hexagonal Cu1 Ni1 Si1 Sr1 (11-20) surface in P-6m2, d_slab = 4.0 Å | DFT-HSE06 (remark: doubtful: it includes the strain energy of another functional's geometry) | surface energy 1.1 J m⁻²
TiTaWAl in P4mm, (110) surface, 6.9 Å film | DFT (LDA) (remark: doubtful: it includes the strain energy of another functional's geometry) | surface energy 2.6 J m⁻²
orthorhombic Fe5 Hf6 Ni1 (001) surface in Immm, d_slab = 6.6 Å | HISS (remark: doubtful: it includes the strain energy of another functional's geometry) | surface energy 1.6 J m⁻²
rhombohedral Ca1 La1 P1 Te1 (11-20) surface in R3m, d_slab = 10.8 Å | SevenNet-0 (machine-learned potential) | surface energy 0.8 J m⁻²
HfAg3 in P4/nmm, (100) surface, 9.6 Å film | SG4 (remark: doubtful: it includes the strain energy of another functional's geometry) | surface energy 1.6 J m⁻²
monoclinic C2 Fe1 Y2 (001) surface in C2/m, d_slab = 16.9 Å | DFT-PBEsol | surface energy 2.0 J m⁻²
cubic Ag1 La1 Y1 Zn1 (110) surface in F-43m, d_slab = 12.9 Å | DFT-PBEsol | surface energy 1.0 J m⁻²
MoNi2 in Cmcm, (001) surface, 6.2 Å film | WC (remark: doubtful: it includes the strain energy of another functional's geometry) | surface energy 2.5 J m⁻²
monoclinic Cd3 O2 S1 (010) surface in Cc, d_slab = 17.0 Å | DFT-r2SCAN | surface energy 0.6 J m⁻²
tetragonal Ag2 Cu7 (110) surface in I4/mmm, d_slab = 3.9 Å | DFT-HSE06 (remark: doubtful: it includes the strain energy of another functional's geometry) | surface energy 1.2 J m⁻²
tetragonal Ge2 Sc1 Y2 (101) surface in P4/mbm, d_slab = 9.1 Å | PET-OMAD-S (machine-learned potential) | surface energy 1.5 J m⁻²
orthorhombic In1 S1 Y3 (100) surface in Cmcm, d_slab = 7.8 Å | DFT-r2SCAN | surface energy 1.2 J m⁻²
HfZr3CN3 in P4mm, (110) surface, 6.9 Å film | DFT-HSE06 (remark: doubtful: it includes the strain energy of another functional's geometry) | surface energy 1.6 J m⁻²
tetragonal Mg1 Zr1 (001) surface in P4/nmm, d_slab = 9.5 Å | r2SCAN+SOC (remark: doubtful: it includes the strain energy of another functional's geometry) | surface energy 0.9 J m⁻²
Pd7CuAs2 in I4/mmm, (100) surface, 7.9 Å film | PET-OMAD-S (machine-learned potential) | surface energy 1.3 J m⁻²
monoclinic C1 N2 Sc6 (100) surface in C2/m, d_slab = 6.9 Å | PET-OMAD-S (machine-learned potential) | surface energy 1.1 J m⁻²
hexagonal Bi1 K1 Sr1 (10-10) surface in P6_3/mmc, d_slab = 5.1 Å | DFT-r2SCAN | surface energy 0.8 J m⁻²
rhombohedral Mo3 Ti2 (11-20) surface in R-3m, d_slab = 6.6 Å | DFT-HSE06 (remark: doubtful: it includes the strain energy of another functional's geometry) | surface energy 2.7 J m⁻²
tetragonal Al3 Ga2 N5 (110) surface in I4/mmm, d_slab = 8.2 Å | PET-OMat-S (machine-learned potential) | surface energy 1.0 J m⁻²
trigonal C1 Ge3 Sn2 (11-20) surface in P3m1, d_slab = 3.9 Å | MACE-MPA-0 (machine-learned potential) | surface energy 0.6 J m⁻²
cubic In1 Mg1 Pt1 (110) surface in F-43m, d_slab = 13.4 Å | r2SCAN+SOC (remark: doubtful: it includes the strain energy of another functional's geometry) | surface energy 1.0 J m⁻²
rhombohedral Bi4 Cd1 Ga4 S1 (010) surface in R3m, d_slab = 6.6 Å | PET-OMAD-S (machine-learned potential) | surface energy 0.3 J m⁻²
monoclinic Mg2 N2 Zn1 (100) surface in C2/m, d_slab = 4.6 Å | DFT-PBEsol | surface energy 1.6 J m⁻²
cubic Rh1 Ru1 Ti2 (110) surface in Fm-3m, d_slab = 6.5 Å | DFT-PBEsol | surface energy 2.3 J m⁻²
orthorhombic Ge1 Ti1 (001) surface in Cmcm, d_slab = 12.8 Å | DFT-HSE06 (remark: doubtful: it includes the strain energy of another functional's geometry) | surface energy 1.5 J m⁻²
orthorhombic Ba1 Bi2 Ca1 Zn1 (100) surface in Cmc2_1, d_slab = 4.8 Å | vdW-DF3-opt1 (remark: doubtful: it includes the strain energy of another functional's geometry) | surface energy 0.7 J m⁻²
Hf6InN in R-3, (11-20) surface, 8.4 Å film | DFT-PBEsol | surface energy 2.1 J m⁻²
tetragonal In1 La2 Zn2 (100) surface in P4/mbm, d_slab = 7.2 Å | DFT-r2SCAN | surface energy 1.0 J m⁻²
monoclinic Al6 Cu1 Ni1 Pt2 (010) surface in Cm, d_slab = 8.3 Å | DFT-PBEsol | surface energy 1.6 J m⁻²
trigonal Au1 In2 Ni1 Pd1 (11-20) surface in P3m1, d_slab = 4.3 Å | HISS (remark: doubtful: it includes the strain energy of another functional's geometry) | surface energy 1.1 J m⁻²
trigonal Li2 N2 U1 (11-20) surface in P-3m1, d_slab = 5.2 Å | DFT-r2SCAN (remark: doubtful: it includes the strain energy of another functional's geometry) | surface energy 1.3 J m⁻²
hexagonal As1 Au1 C2 Ta4 (11-20) surface in P-6m2, d_slab = 4.8 Å | DFT-PBEsol | surface energy 2.6 J m⁻²